Q: What does r2SCANh give for rhombohedral CaSn(SO$_4$)$_3$ [R3c]?
A: The calculated smallest direct band-gap energy E$_g$,dir is 4.57 eV, the calculated band gap with SOC is 4.58 eV, the crystallographic density D$_x$ is 2.88 g/cm^3 and the energy above the convex hull of competing phases is -8 meV atom⁻¹.

Q: What does r²SCAN give for orthorhombic TiMoN$_2$ [Pnma]?
A: The average volume per atom is 9.7 Å³/atom.

Q: What does r²SCAN give for the (111) surface of L12 PtAu$_3$ [Pm$\bar{3}$m]?
A: The workfunction is 5.33 eV.

Q: What does r²SCAN give for the (150) surface of Ta3SiC [Cmcm]?
A: The workfunction is 4.14 eV.

Task: estimate the r2SCAN+rVV10 result for monoclinic Mg$_{11}$CdZn$_{12}$O$_{24}$ [Pm].
Answer: formation enthalpy -2.22 eV atom⁻¹

Q: What does r²SCAN give for monoclinic LaW$_2$AsO$_9$ [C2/c]?
A: The average volume per atom is 17.0 Å³/atom.

Task: estimate the r²SCAN result for the (0001) surface of trigonal Ti$_9$In$_4$C$_6$ [P$\bar{3}$m1].
Answer: E$_{surf}$ 0.61 J m-2

Q: What does r²SCAN give for HfTi2C2As [P63/mmc]?
A: The average volume per atom is 13.0 Å³/atom.

Task: estimate the GGA-PBEsol result for hexagonal Hf$_2$Fe$_3$Si [P6$_3$/mmc].
Answer: crystallographic density D$_x$ 11.26 g/cm^3, energy above the convex hull of competing phases -23 meV atom⁻¹ and electronic DOS g(E$_F$) 0.52 per eV per atom

Task: estimate the r2SCAN+rVV10 result for monoclinic Ni$_7$Ga$_{16}$SeS$_{32}$ [C2/m].
Answer: crystallographic density D$_x$ 3.96 g/cm^3, energy above the convex hull of competing phases 51 meV atom⁻¹ and E$_{coh}$ 3.97 eV atom⁻¹

Q: What does r²SCAN give for RbBaB3O6 [P6322]?
A: The formation enthalpy is -2.70 eV atom⁻¹.

Q: What does r²SCAN give for the (10$\bar{1}$0) surface of trigonal Ru$_2$PtSn$_6$ [P$\bar{3}$m1]?
A: The E$_{surf}$ is 0.94 J m-2.

Q: What does HSE give for tetragonal Li$_2$SrBr$_4$ [P4$_1$22]?
A: The calculated smallest direct band-gap energy E$_g$,dir is 5.82 eV.

Q: What does r²SCAN give for orthorhombic InNb$_3$O$_8$ [Cmcm]?
A: The average volume per atom is 15.5 Å³/atom.

Task: estimate the r²SCAN result for tetragonal Rh$_2$In$_3$Sb [I$\bar{4}$m2].
Answer: crystallographic density D$_x$ 8.80 g/cm^3, energy above the convex hull of competing phases 34 meV atom⁻¹, E$_{coh}$ 3.86 eV atom⁻¹ and electronic DOS g(E$_F$) 0.50 per eV per atom

Q: What does r²SCAN give for NiRuP [P-62m]?
A: The bulk modulus B$_0$ is 245 GPa.

Q: What does r2SCAN+rVV10 give for orthorhombic CuNbSe$_2$ [Pbca]?
A: The calculated energy gap is 0.00 eV.

Task: estimate the r²SCAN result for monoclinic manganese pyroarsenate [C2/c].
Answer: elastic shear modulus 41 GPa and Young's modulus 111 GPa

Task: estimate the r2SCAN+rVV10 result for InZr2AsTe2 [P-3m1].
Answer: average volume per atom 25.8 Å³/atom

Q: What does r2SCAN+rVV10 give for tetragonal TlNd$_4$Te$_3$ [I4/mmm]?
A: The elastic shear modulus is 33 GPa and the Young's modulus is 83 GPa.

Task: estimate the r²SCAN result for monoclinic Cu$_2$CdSiTe$_4$ [Pc].
Answer: net magnetization 0.00 μ_B/atom

Task: estimate the HSE result for LaLuO3 [Pnma].
Answer: calculated smallest direct band-gap energy E$_g$,dir 6.37 eV and calculated band gap with SOC 6.33 eV
As measured, it has an optical gap of 5.6 eV (perovskite).

Task: estimate the HSE result for rhombohedral HgNiF$_6$ [R$\bar{3}$].
Answer: calculated energy gap 3.40 eV

Q: What does HSE give for Bi3AsO6 [C2/m]?
A: The calculated energy gap is 2.89 eV.

Task: estimate the r²SCAN result for orthorhombic Hg$_2$Zn$_{33}$IrTe$_{36}$ [Pmm2].
Answer: average volume per atom 28.8 Å³/atom

Task: estimate the r2SCANh result for AuGa31As8P24 [R3m].
Answer: crystallographic density D$_x$ 4.62 g/cm^3 and energy above the convex hull of competing phases 38 meV atom⁻¹

Task: estimate the r²SCAN result for YRhMoO6 [Pna21].
Answer: formation enthalpy -2.32 eV atom⁻¹

Task: estimate the HSEsol result for monoclinic BeSi$_4$O$_9$ [C2].
Answer: calculated energy gap 7.40 eV

Task: estimate the r²SCAN result for a neutral O vacancy in Li7NbO6 [R3].
Answer: vacancy-induced change in total magnetic moment 0.00 Bohr magnetons

Q: What does r²SCAN give for NiPt2Si3 [Pnma]?
A: The average volume per atom is 14.0 Å³/atom.

Task: estimate the r²SCAN result for cubic Co$_2$ZrGe [Fm$\bar{3}$m].
Answer: average volume per atom 13.7 Å³/atom

Task: estimate the r2SCAN+D4 result for Sb4Te [R-3m].
Answer: crystallographic density D$_x$ 6.55 g/cm^3 and electronic DOS g(E$_F$) 0.33 per eV per atom